Q: What does DFT-r2SCAN give for interstitial F at the coincidence interface of Si-terminated NiSi2(111) with O-terminated α-quartz SiO2(0001) (most stable interstitial site that displaces no host atom, one solute atom per 0.88 nm², matched at 7:4 surface cells, rotated by 19.1°, SiO2 strained by 2.4% and 2.4%) (remark: not checked against measurements; an idealized interface, with no sites tried inside the SiO2; the partner has distorted)?
A: The interstitial segregation energy with respect to bulk NiSi2 (negative if segregation is exothermic) is -4.04 eV.